TaWMo2 in Cmmm, no. 65 by EAM (force field) (remark: without LO-TO splitting) => highest Γ-point phonon frequency 249 cm^-1
RbAuICl in R3m, no. 160 by DFT (r2SCAN) (remark: without LO-TO splitting) => highest Γ-point phonon frequency 310 cm^-1